Calculated properties

Calculations on a substrate-free ZrO2 film 6 cation layers thick, cut parallel to the (111) plane of the monoclinic P21/c crystal (without passivation, 1 Ti_Zr per 49 Å² cell, dopants in the first subsurface cation plane) with one-shot HSE06 on r²SCAN+rVV10 orbitals and geometries (remark: the same calculation in r2SCAN+rVV10 missed its lab check) yield an E_seg (vs. middle of the film, negative = favorable) of -0.188 eV per Ti.
Calculations on a free-standing (-111) film of 6 cation layers cut from monoclinic (P21/c) Hf0.5Zr0.5O2 (Hf and Zr in alternate planes, with 2 H2O taken up on each face, doped with 1 Ti for Hf per 44 Å² cell, dopants in the outermost cation layer at the face with the higher vacuum level before doping) with PBEsol on r²SCAN+rVV10 geometries (remark: the same calculation in r2SCAN+rVV10 missed its lab check) yield an E_seg (vs. middle of the film, negative = favorable) of -0.155 eV per Ti.